First-principles data

compound	symmetry	case	method	remark	result
hydroxylated α-Al2O3(0001) (15.3 bridging OH/nm²)	-	band of the antisymmetric Si-C stretch of CH3 bonded to Si (mixed with the rock of CH3 bonded to Si; one mode per cell) at the reacting site after the step O-H* + SiMe2(NMe2)2 → O-SiMe2(NMe2)* + HNMe2, supercell cross-section 1.4 nm²	rev-vdW-DF2	not checked against measurements; the product may have lower forms	infrared band strength per cell for out-of-plane polarisation 1.9 km/mol
MoSi2	I4/mmm	freestanding 1.19-nm-thick (101)-oriented thin film, 12 atomic layers, Si termination top and bottom, bulk-truncated d12(Si–Mo) = 0.99 Å, ordered Cl adatoms (7.4 nm⁻²) on the top face only	RPBE on rescaled r2SCAN geometries	-	density of states at the Fermi energy per conductor atom 0.252 states/(eV atom)
an intermediate of the gas-phase ligand exchange Nb(CH3O)5 + SiH3N(CH3)2 → Nb(N(CH3)2)(CH3O)4 + SiH3OCH3	-	singlet, with both the old and the new bonds	ωB97M-V//ωB97X-D3(BJ)	not checked against measurements	ΔH(298 K) relative to separated reactants -65.6 kJ mol⁻¹
La- and W-codoped o-Hf0.5Zr0.5O2 (Pca2₁), La at 6.25% and W at 3.12% of the cation sublattice	-	unstressed, one Zr15Hf14La2WO64 special quasi-random structure, single-domain, long axis labelled 1, positive 3 along the polarization relative to the fluorite parent phase	r2SCAN meta-GGA	not checked against measurements	stiffness coefficient C11 274 GPa; stiffness coefficient C22 367 GPa; stiffness coefficient C33 362 GPa; stiffness coefficient C23 120 GPa; stiffness coefficient C13 81 GPa; stiffness coefficient C12 106 GPa
a-InZnO (In:Zn = 1:3)	-	O atom (bonded to 4 Zn; 3.52 Å from the defect) at an O vacancy (charge +2; the missing O was bonded to 1 In and 3 Zn; nearest metals Zn at 2.2 Å, Zn at 2.2 Å, In at 2.6 Å, Zn at 2.6 Å and Zn at 3.5 Å)	LAK on r2SCAN geometries	such values missed their lab check; a learned potential made the glass	NQCC C_Q for ¹⁷O 2.39 MHz
amorphous In-Ga-Zn oxide (In:Ga:Zn = 3:1:1)	-	O atom (neighbours Ga at 2.04 Å (which has 5 O), In at 2.14 Å (5 O), Zn at 2.18 Å (4 O), In at 2.29 Å (6 O); 2.96 Å from the defect) at an O vacancy (charge +2; the missing O was bonded to 4 In; nearest metals In at 2.2 Å, In at 2.6 Å, In at 2.7 Å, In at 3.1 Å and In at 3.6 Å), 1 eV broadening, energy scale calibrated to ZnO's measured peak	r2SCAN with half a core hole	such values missed their lab check; a learned potential made the glass	O K-edge onset energy (σ = 0.25 Mb) 531.38 eV; absorption-weighted mean photon energy ⟨E⟩ at the O K edge from 528 to 548 eV 538.15 eV; O K-edge XANES peak energy (peak 1 of 3) 533.8 eV; O K-edge XAS peak position (peak 2 of 3) 539.5 eV; photon energy at the 3rd of 3 O K-edge absorption maxima 543.2 eV
Si-O bond-breaking step in wet etching of low-k SiCOH (modeled by the Si(CH3)(OH)2-OSi(OH)3 cluster) by aqueous H2F3⁻	-	associative pathway, 3 additional explicit waters, etchant concentration 1 mol/L	r2SCAN-D4/SMD//B3LYP-D4	this method missed its lab check	ΔG‡(25 °C, largest rise from reactants or any earlier minimum) 61.8 kJ mol⁻¹; decadic logarithm of the Eyring–Polanyi rate per bond in s⁻¹ at 25 °C with etchant at 1 mol dm⁻³ 2.0
the reaction CH3CH2CH2CH3* → CH3CH2CH2CH2* + H* on Ir(100)	-	-	rev-vdW-DF2	not checked against measurements	reaction energy relative to isolated adsorbed species, without coadsorbate interactions -0.38 eV
Cu	Fm-3m	randomly distributed S_Cu substitutional defects, concentration of 2.9 per 100 host sites, no thermal vibrations, isotropic average	LDA + Kubo-Greenwood on PBEsol geometries	-	residual electrical resistivity 21.9 μΩ·cm; specific residual resistivity of the defects ρ0/c 7.6 μΩ cm per % of sites
otherwise clean GaAs(111)A-2×2	-	reaction Cl* + H* → HCl(g) (recombinative desorption) at two bonded surface atoms (Ga-Cl and As-H), 1.66 nm² cell	transition-state theory on HSE06-D3(BJ)//r2SCAN+rVV10	r2SCAN+rVV10 missed its lab check on barriers	log₁₀ of the first-order rate constant for barrier crossing at 400 °C, in s⁻¹ 4.8; log₁₀ of the first-order rate constant for barrier crossing at 550 °C, in s⁻¹ 6.3; log₁₀ of the first-order rate constant for barrier crossing at 700 °C, in s⁻¹ 7.4
Ti(N(CH3)2)3Cp adsorbed on Si-terminated C54-TiSi2(111) precovered with 7.7 CH3 per nm²	-	cell cross-section 1.82 nm^2	optB88-vdW//rev-vdW-DF2	the same calculation in rev-vdW-DF2 missed its lab check on clean surfaces; it binds differently on the clean surface	ΔE_ads relative to the clean surface (positive = weaker adsorption) 0.48 eV
hydroxylated monoclinic (-111) HfO2 with surface densities of 2.3 × 10¹⁴ cm⁻² terminal OH, 2.3 × 10¹⁴ cm⁻² bridging OH and 2.3 × 10¹⁴ cm⁻² H2O	-	Hf atom (in C12H33HfN4; bonded to 4 N, and to 2 O of the surface) of reacted Hf(NEtMe)4 (turned into C12H33HfN4 (with H from the slab, on Hf and O)), at a coverage of 0.76/nm²	r2SCAN ΔSCF on r2SCAN+rVV10 geometries	its lab check passed, but had no case like this; its calibration, in a metal, may not carry over; other products may be lower; less sure for a transition metal in a compound	BE(Hf 4f7/2) relative to E_vac of the surface prior to adsorption (single-line experimental calibration) 20.73 eV